Simulation summary

Formula	System	Method	Length of the new Zr-O bond in the product [Å]	Length of the new H-O bond in the product [Å]
hydroxylated hexagonal-phase La₂O₃ (0001) (OH coverage = 10.0 nm⁻²)	reaction O-Zr(NEtMe)3* + H2O → O-Zr(NEtMe)2(OH)* + HNEtMe (co-reactant's ligand exchange; following O-H* + Zr(NEtMe)4 → O-Zr(NEtMe)3* + HNEtMe; the grafted Zr is bonded to one O and one OH of the surface), 1.20 nm² cell	r2SCAN+rVV10	2.12	0.97